Computed values

Within r2SCAN, Ba₃WO₆ (tribarium tungstate) in #12 is found to have a formation energy of -2.9 eV/atom.